DFT results

Crystal	Space group	Case	Theory	Remark	Binding energy to the dislocation (positive if they attract, Fermi level 0.13 eV above the valence band) [eV]	Binding energy to the dislocation (positive if they attract, Fermi level 0.98 eV above the valence band) [eV]
BAs	F4̄3m	Au on B's site at the B core of the 90° Shockley partial, Burgers vector 1/6⟨112⟩, line along ⟨110⟩, glide plane (111), core structure: glide set, with the double-period reconstruction, one defect per 13.5 Å of line	HSE06 on r2SCAN geometries	the same calculation in r2SCAN missed its lab check in Si	2.70	2.04